Calculated properties

the gas-phase dissociation TaEtCl2⁻ → TaCl2 + C2H5⁻
functional: ωB97M-V//ωB97X-D3(BJ)
remark: not checked against measurements; a ground state's spin is unsure
ΔE_diss(0 K): 4.28 eV

gas-phase dissociation HfCl(OMe)⁻ → Hf(OMe) + Cl⁻
functional: ωB97M-V//ωB97X-D3(BJ)
remark: not checked against measurements
ΔE_diss(0 K): 2.32 eV

gas-phase dissociation TaO(OMe)3⁺ → TaO(OMe)2⁺ + OCH3
functional: ωB97M-V//ωB97X-D3(BJ)
remark: not checked against measurements
ΔE_diss(0 K): 2.90 eV

anion dissociation (SO3⁻ → SO2 + O⁻, gas phase)
functional: ωB97M-V//ωB97X-D3(BJ)
remark: not checked against measurements
ΔE_diss(0 K): 4.16 eV

gas-phase dissociation Ru(dmae)⁻ → Ru + dmae⁻, dmae: 2-dimethylaminoethoxo
functional: ωB97M-V//ωB97X-D3(BJ)
remark: not checked against measurements; an atom's spin-orbit lowering may be too small
ΔE_diss(0 K): 2.06 eV

the gas-phase dissociation GeCl(NMe2)⁺ → Ge(NMe2)⁺ + Cl
functional: ωB97M-V//ωB97X-D3(BJ)
remark: not checked against measurements
ΔE_diss(0 K): 2.28 eV

gas-phase dissociation CFCl3⁻ (much stretched) → CFCl2⁻ + Cl
functional: ωB97M-V//ωB97X-D3(BJ)
remark: not checked against measurements
ΔE_diss(0 K): 1.99 eV

the gas-phase dissociation VO(OMe)2⁻ → VO(OMe)⁻ + OCH3
functional: ωB97M-V//ωB97X-D3(BJ)
remark: not checked against measurements; unsure, as CCSD(T) disagrees
ΔE_diss(0 K): 4.15 eV

gas-phase dissociation Ga(NEt2)⁺ → Ga⁺ + NEt2
functional: ωB97M-V//ωB97X-D3(BJ)
remark: not checked against measurements
ΔE_diss(0 K): 1.76 eV

gas-phase dissociation Hf(EtCp)(NMe2)⁻ → Hf(NMe2) + EtCp⁻
functional: ωB97M-V//ωB97X-D3(BJ)
remark: not checked against measurements
ΔE_diss(0 K): 2.73 eV

dissociation of gaseous SiHClI⁺ into SiHCl and I⁺
functional: ωB97M-V//ωB97X-D3(BJ)
remark: not checked against measurements
ΔE_diss(0 K): 4.54 eV

gas-phase dissociation Sb(SiMe3)⁺ (rearranged) → Sb + SiMe3⁺
functional: ωB97M-V//ωB97X-D3(BJ)
remark: not checked against measurements
ΔE_diss(0 K): 0.84 eV

gas-phase dissociation Nb(NtBu)(NEt2)2⁻ → Nb(NtBu)(NEt2) + NEt2⁻
functional: ωB97M-V//ωB97X-D3(BJ)
remark: not checked against measurements; a ground state's spin is unsure
ΔE_diss(0 K): 3.78 eV

gas-phase reaction Pd(PF3)⁺ → Pd + PF3⁺
functional: ωB97M-V//ωB97X-D3(BJ)
remark: not checked against measurements
ΔE_diss(0 K): 4.70 eV

the gas-phase dissociation SnMe2(vinyl)⁻ → SnMe2⁻ + C2H3
functional: ωB97M-V//ωB97X-D3(BJ)
remark: not checked against measurements
ΔE_diss(0 K): 3.00 eV

Br atom loss from the rearranged gas-phase SiHBrI2⁺ ion to give SiHI2⁺
functional: ωB97M-V//ωB97X-D3(BJ)
remark: not checked against measurements
ΔE_diss(0 K): 1.74 eV

gas-phase dissociation ZnEt2(NH3)⁺ → ZnEt2 + NH3⁺
functional: ωB97M-V//ωB97X-D3(BJ)
remark: not checked against measurements
ΔE_diss(0 K): 3.23 eV

gas-phase dissociation Te(OEt)2⁻ → Te(OEt) + OEt⁻
functional: ωB97M-V//ωB97X-D3(BJ)
remark: not checked against measurements
ΔE_diss(0 K): 1.91 eV

gas-phase dissociation GeCl2(NMe2)2⁺ → GeCl2(NMe2) + NMe2⁺
functional: ωB97M-V//ωB97X-D3(BJ)
remark: not checked against measurements; a ground state's spin is unsure; the ion is taken intact, though it has a lower isomer
ΔE_diss(0 K): 3.78 eV

gas-phase Br-loss channel [SFBr]⁺ → [SF]⁺ + Br
functional: ωB97M-V//ωB97X-D3(BJ)
remark: not checked against measurements
ΔE_diss(0 K): 2.92 eV

gas-phase dissociation ZnHPh⁻ → ZnH + Ph⁻
functional: ωB97M-V//ωB97X-D3(BJ)
remark: not checked against measurements; the ion is at best metastable
ΔE_diss(0 K): 2.19 eV

SnH(NH2)3⁺ → SnH(NH2)2⁺ + NH2 (gas phase)
functional: ωB97M-V//ωB97X-D3(BJ)
remark: not checked against measurements
ΔE_diss(0 K): 1.32 eV

the gas-phase dissociation Nb(OEt)4⁺ → Nb(OEt)3⁺ + OEt
functional: ωB97M-V//ωB97X-D3(BJ)
remark: not checked against measurements; a structure keeps a stray imaginary mode
ΔE_diss(0 K): 4.53 eV

the gas-phase dissociation MoOCl(OiPr)⁺ → MoOCl⁺ + OiPr
functional: ωB97M-V//ωB97X-D3(BJ)
remark: not checked against measurements
ΔE_diss(0 K): 4.37 eV